Calculated properties

According to DD-PBE0, interstitial O in amorphous InGaZnO4 of low density (5.24 g/cm³) (at a site where it rests at charge 0 as a peroxide ion, with O bonded to In at 2.14 Å, In at 2.15 Å, and O bonded to Zn at 2.04 Å, In at 2.28 Å) (remark: a learned potential made the glass; not checked against measurements, and a related check on crystals missed; a single hole may be bound too weakly; one site in one model) has an acceptor level (-1/0) below Ec of 1.22 eV and an acceptor ionization energy (-1/0) of 2.51 eV.
At the r²SCAN level, P substituting for O (P_{O}) in alpha-aluminium oxide [No. 167] shows a no. of unpaired e⁻ (charge -1) of 0.0, a μ_P in the PAW sphere at defect charge state q = +4 of 0.35 μB and a μ_P in the PAW sphere at defect charge state q = 0 of 0.37 μB.
According to optB88-vdW//r2SCAN+rVV10, the reaction [C2H3O2]* + Hf(OtBu)4 → OtBu* + [C2H3O2]Hf(OtBu)3* (Hf(OtBu)4 = tetrakis(tert-butoxo)hafnium) at a full inhibitor layer of acetic acid (bound by AcOH + OH* → C2H3O2* + H2O; 6.7 per nm²) on amorphous HfO2 surface bearing 6.7 OH groups per nm² (slab cell with a surface area of 1.19 nm²) (remark: not checked against measurements; crowded by its periodic images; from a constrained structure, not a true saddle; one patch of a glass that a learned potential made; other bonds change too) has a ΔE‡ (from the adsorbed state) of 2.10 eV.
At the r2SCAN+rVV10 level, the etch step (*O)3Si(OH) + HCl(g) → (*O)2SiCl(OH) + *OH (HCl breaking the Si-O back bond) on amorphous SiO2 with 4.1 OH per nm² (at a site where one Si atom starts bonded to O at 1.60, O at 1.63, O at 1.64, O at 1.64 Å, 1.45 nm² cell) (remark: not checked against measurements; one patch of a glass that a learned potential made; one site of one small amorphous model; the surface is metastable, as it has a lower form) shows an adsorption energy before reaction (negative if bound) of -0.36 eV, an E(product) − E(separated reactants) of -0.55 eV and a reaction energy from the separated reactants to the product, at the best site found of -1.08 eV.
According to HISS, Ge substituting for N (Ge_{N}) in AlN (aluminum nitride) (total magnetization (μB): 2 for q = +3, 3 for q = +2) (remark: one charge is never the lowest (negative U); a lower electronic state was found; one vibration describes it poorly; such values missed their lab check) has a Huang-Rhys parameter for charge state +3, from the relaxed geometry of charge state +2 of 27, a 1D effective phonon energy ħΩ, charge +3, +3/+2 CCD of 40 meV, a Huang-Rhys parameter for charge state +2, from the relaxed geometry of charge state +3 of 54, a 1D effective phonon energy ħΩ, charge +2, +3/+2 CCD of 51 meV and a full width at half maximum of the emission band at 0 K for electron capture at charge +3 of 0.51 eV.
According to scalar-relativistic r2SCAN, an isolated neutral He–Cd atom pair (lowest-energy spin-unrestricted solution found) has a number of spin-up minus spin-down electrons with the atoms 0.3 Å apart of 2, a number of spin-up minus spin-down electrons with the atoms 0.35 Å apart of 0.00, a number of spin-up minus spin-down electrons with the atoms 0.4 Å apart of 0.00, a number of spin-up minus spin-down electrons with the atoms 0.45 Å apart of 0.00, a number of spin-up minus spin-down electrons with the atoms 0.5 Å apart of 0.00 and a number of spin-up minus spin-down electrons with the atoms 0.6 Å apart of 0.00.
At the r2SCAN molecular dynamics level, the recoil ejection of F from the surface of Si(100)-(2×1), with one F on each dimer atom (kick along the outward normal to the F atom, which has 1 F-Si bond to the surface and is outermost, 1.18 nm² cell at 0 K, one trajectory after a recoil of 6.914 eV) shows a site-projected magnetic moment of the F (atomic spheres) at 6.73 fs of 0.00 μB, a site-projected magnetic moment of the F (atomic spheres) at 14.89 fs of 0.00 μB, a site-projected magnetic moment of the F (atomic spheres) at 25.39 fs of 0.36 μB, a site-projected magnetic moment of the F (atomic spheres) at 36.52 fs of 0.52 μB, a site-projected magnetic moment of the F (atomic spheres) at 52.98 fs of 0.58 μB and a site-projected magnetic moment of the F (atomic spheres) at 72.05 fs of 0.61 μB.
According to r2SCAN+rVV10//rev-vdW-DF2, CCHCHC adsorbed on the Mo(321) surface (remark: the same calculation in rev-vdW-DF2 missed its lab check) has a formation energy referenced to gas-phase CH4 and H2 of 3.35 eV.